Simulation summary

the transition state of the gas-phase protolysis Rh(CH2CHCH2)(CO)2 + CH3C(O)OH → Rh(CH3C(O)O)(CO)2 + CH3CHCH2, singlet path
functional: ωB97X-D3(BJ)
H-C distance (forming bond): 1.44 Å
H-C Mayer bond order (forming bond): 0.49

β-Si3N4(0001) with 6.0 F and 6.0 NH per nm², surface F atom (bonded to Si, and to Hf of the adsorbate; level with the adsorbate-free surface's top heavy atom) beside intact adsorbed Hf(OMe)4, 0.67 nm⁻² coverage
functional: r2SCAN ΔSCF on r2SCAN+rVV10 geometries
remark: its lab check passed, but had no case like this; at best metastable, as a reacted form is lower
core-level F 1s binding energy (from the vacuum level of the adsorbate-free surface, calibrated to one measured line): 692.36 eV

Ni impurity at the coincidence-matched Cu(111)/bilayer-graphene heterointerface, area per solute 0.66 nm², commensurate at 12:13 surface cells, twist angle of 16.1°, in-plane strains of -1.5% and -1.5% in the graphene
functional: RPBE+D4
remark: not checked against measurements; an idealized interface, with no sites tried inside the graphene
segregation energy from a substitutional site in bulk Cu (negative if bound) (most stable site): 0.03 eV

zinc-blende boron monophosphide, H-on-P substitution (H_P), defect charge +2, H in a relaxed off-site position, scattering by free carriers excluded, 1e20 defects per cm³, at 300 K within the RTA
functional: HSE06 (partly with r2SCAN force constants) + T-matrix and Boltzmann transport
remark: the same calculation in r2SCAN missed its lab check on dopants that give free carriers; from a small supercell, whose images affect the defect strongly
phonon frequency (below which 50% of the heat is carried): 2.8 THz
phonon mean free path (below which 50% of the heat is carried): 720 nm

vacancy-compensated monoclinic P21/c HfO2 (12.5 cation% La, 3.12% of O sites vacant) with the dopants in successively filled adjacent cation layers perpendicular to [010] of the polar phase, no external stress, supercell composition Hf28La4O62
functional: r2SCAN+rVV10
effective coordination number of La: 6.2
mean bond length of La: 2.383 Å
effective coordination number of Hf: 6.5
mean bond length of Hf: 2.122 Å
effective coordination number of O: 3.3
mean bond length of O: 2.137 Å

alpha-Ga2O3 [R-3c], Cr on Ga's site, neutral, 3 unpaired electrons
functional: DFT-PBEsol
on-site force constant of Cr (softest direction): 21.7 eV/Å²
on-site force constant of Cr (intermediate direction): 23.8 eV/Å²
on-site force constant of Cr (stiffest direction): 23.8 eV/Å²

niobium(III) nitride [Fm-3m, cubic], under uniaxial tension along [210], all other stress components relaxed
functional: DFT-PBEsol
remark: the same calculation in r2SCAN missed its lab check; in r2SCAN the structure is unstable, or nearly so, even before it's strained; earlier instabilities weren't tested
ideal tensile strength (first peak of the true stress): 16.9 GPa

gas-phase reaction of TiF4 with CH3C(O)OH to form Ti(CH3C(O)O)F3 by proton transfer and HF elimination
functional: transition-state theory with Eckart tunneling on r2SCAN-D4//ωB97X-D3(BJ)
remark: the same calculation in ωB97M-V missed its lab check on rates
log10 of the rate constant in cm³ molecule⁻¹ s⁻¹ (100 °C, high-pressure limit): -16.0
log10 of the rate constant in cm³ molecule⁻¹ s⁻¹ (200 °C, high-pressure limit): -15.6
log10 of the rate constant in cm³ molecule⁻¹ s⁻¹ (300 °C, high-pressure limit): -15.4
log10 of the rate constant in cm³ molecule⁻¹ s⁻¹ (400 °C, high-pressure limit): -15.1

interstitial Cl near the a-Al2O3/a-InGa3Zn2O8 interface, 1.3 Å from interface 2 inside amorphous InGa3Zn2O8, coordinated by 1 Ga + 1 In + 1 Zn in the +1 charge state and by 1 Ga + 1 Zn in the -1 state
functional: HISS
remark: one site in one model; includes a wider rearrangement of the stack; involves a charge at which the stack's own anions bond to each other; the defect moves or rebonds away from this site; not converged with the cell's size; the same calculation in HSE06 missed its lab check
transition level above valence band of amorphous InGa3Zn2O8 (+1/-1): 2.19 eV

elemental silicon [P63/mmc, hexagonal], Hf_Si at the (0001) I3 (T2) stacking fault, q = 0, with respect to the same defect in the bulk
functional: PBEsol on rescaled r2SCAN geometries (VASP)
remark: not checked against measurements; a lower structure may be missing
site energy (1.2 Å from the fault's middle, in hexagonal stacking): 0.626 eV
site energy (2.0 Å from the fault's middle, in cubic stacking): -0.034 eV

Pca2₁ ZrO2 with 12.5% Ce on the cation sites, (111) film biaxially strained by +2%, one Zr28Ce4O64 SQS, P reversal in 32 f.u., lowest path found, path unconstrained
functional: DFT (LDA)
remark: not checked against measurements; its saddle is one of uniform reversal
switching barrier: 8.0 meV per formula unit

splitting of surface-bound Si3H8 into adsorbed SiH3SiH2SiH2 and one hydrogen adatom on the silicon-terminated (110) face of Mo3Si precovered with 8.9 chlorine atoms per square nanometer, cell cross-section 1.35 nm^2
functional: harmonic transition-state theory on RPBE//rev-vdW-DF2
remark: the barrier may be too high, as the path starts above the reactants' lowest state; the saddle has no imaginary mode on a rigid slab; the layer rearranges into a higher form than its reference, and a lower one may exist; the barrier may be too low, as DFT didn't follow the whole path; the reactant is unbound in this method, so this means little
log10 of the forward rate constant in s⁻¹ (200 °C): -16.6
log10 of the forward rate constant in s⁻¹ (300 °C): -11.8
log10 of the forward rate constant in s⁻¹ (400 °C): -8.5

gas-phase ion-pair formation e⁻ + SbCl2(NHtBu) → SbCl(NHtBu)⁺ + Cl⁻ + e⁻
functional: r2SCAN-D4//ωB97X-D3(BJ)
remark: not checked against measurements
thermochemical threshold energy at 0 K: 6.66 eV

isolated Mn adatom on Pd(111)
functional: transition-state theory on PBEsol
remark: the same calculation in r2SCAN+rVV10 missed its lab check on barriers
rate per path of hopping in the easiest direction (25 °C): 4.4e+10 s⁻¹
rate per path of hopping in the easiest direction (100 °C): 9.9e+10 s⁻¹

reaction Al(MeCp)I2* → AlI2* + (MeCp)* on Al-terminated D023-ZrAl3(110)
functional: RPBE//rev-vdW-DF2
remark: this method puts whole depositions too far uphill
reaction energy (each species adsorbed separately): -0.37 eV

vapor-phase ligand metathesis of WH2(O)Cl2 with AlH3 giving WH3(O)Cl and AlH2Cl
functional: r2SCAN-D4//ωB97X-D3(BJ)
remark: not checked against measurements
reaction enthalpy at 298 K: -55.7 kJ/mol